Simulation summary

Compound & Symmetry & Theory & Remark & Formation energy referenced to the R3m phases of GeSb$_2$Se$_2$Te$_2$ and SnSb$_2$Se$_2$Te$_2$ [meV atom⁻¹] \\
\hline
SnGeSb$_4$Se$_4$Te$_4$ & Cm & SevenNet-l3i5 (machine-learned potential) & doubtful: it includes the strain energy of another functional's geometry & 0.285 \\